Q: What does PET-MAD, harmonic, on a structure that the potential relaxed and DFT didn't give for YNiHfN₃ [Pnma]?
A: The lowest optical phonon at Γ (negative if imaginary) by a learned potential is 45 cm⁻¹, the highest phonon at Γ without the LO shift by a learned potential is 907 cm⁻¹, the lowest phonon among the waves that double the cell (negative if imaginary) by a learned potential is 45 cm⁻¹, the most imaginary phonon (negative, or 0 if there is none) by a learned potential is 0 cm⁻¹, the top of the phonon spectrum by a learned potential is 910 cm⁻¹ and the mean phonon frequency by a learned potential is 351 cm⁻¹.